[Co(C4H4O5)(H2O)3](aq), octahedral, quartet, ligand bound by 1 alcohol OH and 2 carboxyl O, protonated at coordinated alcohol O; ligand, in any protonation state: L-malate / ωB97M-V/SMD//B3LYP-D4 with no outer waters / intrinsic atomic orbital partial charge on cobalt: 1.41 e / intrinsic atomic orbital charge on the L-malate ligand: -1.66 e / mean IAO fragment charge per aquo ligand: 0.08 e / most positive IAO partial charge among the hydrogen atoms: 0.435 e / spin population on Co: 2.78
N2H4* → 2 NH2* on Cl-precovered Mo(110) (8.9 Cl/nm²), periodic surface cell of 1.12 square nanometres / harmonic transition-state theory on optB88-vdW//rev-vdW-DF2 (remark: the same calculation in rev-vdW-DF2 missed its lab check on clean surfaces' barriers; the layer rearranges into a higher form than its reference, and a lower one may exist; any barrier to entering the layer is left out) / log10 of the reactive sticking probability at 300 °C, assuming no blocking by the layer: -6.6
gas-phase reaction Mg(NEtMe)2 → MgH(NEtMe) + MeN=CHMe / ωB97M-V//PBE0-D3(BJ) (remark: not checked against measurements) / ΔrH(298 K): 119.0 kJ/mol / Gibbs energy change on reaction at 298 K and 1 bar: 67 kJ/mol / Gibbs energy change on reaction at 500 K and 1 bar: 28 kJ/mol / Gibbs energy change on reaction at 700 K and 1 bar: -11 kJ/mol
niobium–indium neutral-atom pair in isolation, zero of energy at infinitely separated atoms, lowest electronic state obtained / scalar-relativistic Hartree-Fock (remark: not checked against measurements) / interaction energy at a separation of 0.35 Å: 8071.1 eV / interaction energy at a separation of 0.4 Å: 5547.6 eV / interaction energy at a separation of 0.45 Å: 3947.5 eV / interaction energy at a separation of 0.5 Å: 2909.9 eV / interaction energy at a separation of 0.6 Å: 1682.4 eV / interaction energy at a separation of 0.7 Å: 995.7 eV
the gas-phase reaction Ta(OH)4 → Ta(OH)3 + OH / a collision-limit estimate on r2SCAN-D4//PBE0-D3(BJ) (remark: not checked against measurements) / upper-bound log10 k(p→∞) at 200 °C, with k in s⁻¹: -32.1 / upper-bound log10 k(p→∞) at 300 °C, with k in s⁻¹: -23.5 / upper-bound log10 k(p→∞) at 400 °C, with k in s⁻¹: -17.5
a-InGaZnO (In:Ga:Zn = 2:2:1), In atom (with a share of the trapped electrons; neighbours O at 2.17, 2.18, 2.20 and 2.25 Å; nearest metal Ga at 2.64 Å; 2.79 Å from the defect) at interstitial H (charge -1; as a hydroxyl; nearest metals Ga at 2.7 Å, In at 2.7 Å, In at 2.8 Å, In at 2.9 Å and In at 3.1 Å) / HSE06 on r2SCAN geometries (remark: such values missed their lab check, which had only other elements; a learned potential made the glass; metals trap two of the electrons, and in HSE06 such forms are almost never as stable as charge +1) / ¹¹⁵In quadrupolar coupling constant C_Q: -306 MHz / asymmetry parameter of the nuclear quadrupole interaction: 0.83
hexagonal Re (space group P6_3/mmc), H_i diffusion, tunneling neglected, along the fastest direction [001], p(H2) = 1 bar, assuming a dilute solution and no compound formation / RPBE + harmonic transition-state theory on rescaled r2SCAN geometries and vibrations (remark: the same calculation in r2SCAN missed its lab check on activation energies) / log10 permeability in atoms/(m·s) at 100 °C: 8.2 / log10 permeability in atoms/(m·s) at 400 °C: 13.1 / log10 permeability in atoms/(m·s) at 800 °C: 15.4
O vacancy in the vicinity of the a-InGaZnO4/a-HfO2 interface, 6.7 Å into the amorphous InGaZnO4 from interface 2, total charge +2, reaction: H in the O vacancy + H on a nearby anion → the vacancy + H2 / DFT-HSE06 (remark: one path at one site in one model; not checked against measurements) / back-reaction barrier, Eb,rev: 0.02 eV